Calculated properties

Within mBJ, BaNCSCl (#11) (remark: doubtful) is found to have a hole mass (harmonic mean over directions) of 3.617 m_e. Within GLLB-SC, an ultrathin sheet of Hf2S3Se is found to have a hole mass (harmonic mean over directions) of 0.270 m_e. Within r²SCAN, VMgAsO6 (#8) (at 3 GPa) (remark: doubtful) is found to have a hole mass (harmonic mean over directions) of 2.085 m_e. Within r²SCAN, Al5P4As (#82) (-3% (001) biaxial strain) is found to have a hole mass (harmonic mean over directions) of 0.351 m_e, an energy relative to the unstrained cell of 17.09 meV/atom and a mean in-plane stress, positive in tension of -4.431 GPa.